crystal & case & method & remark & result \\
\hline
monoclinic HfO2 & Ba_{Hf}–Zr_{Hf} complex, charge -1, spin 1/2, about C1 symmetry, nucleus: Hf with 7 O at 1.98 to 2.31 Å, 2.29 Å from the atom with the most spin & hybrid DFT (HSE06) & this charge is never the stable one; the isotropic part lacks core polarization & isotropic component of the ¹⁷⁷Hf hyperfine tensor -20.0 MHz; dipolar ¹⁷⁷Hf hyperfine coupling constant T (A∥ = a_iso + 2T) -0.64 MHz \\
(101)-oriented α-cristobalite SiO2 with 4.9 single surface silanol groups per square nanometer & etch step (*O)3Si(CH3) + HF(g) + H2O(g) → (*O)3SiF + CH4(g) + H2O(g) (HF replacing CH3, with H2O as the proton's relay), computational cell spanning 1.63 nm² in the surface plane & RPBE//r2SCAN+rVV10 & not checked against measurements; other bonds change too & energy of reaction for infinitely separated reactants and products -1.42 eV; final-state energy relative to the separated reactants (products still adsorbed) -1.44 eV; E(both gaseous products desorbed) − E(both adsorbed) 0.02 eV \\